Simulation summary

[r2SCAN] PdNi5 [Cmmm]: lowest optical phonon at the zone centre (negative if imaginary) = 151.5 cm⁻¹